First-principles data

compound; space group; theory; calculated smallest direct band-gap energy E_g,dir [eV]
CsNb₆I₁₁; #182; HSE06; 1.24
Tl₂AgCu₂F₇; #139; HSE06; 3.79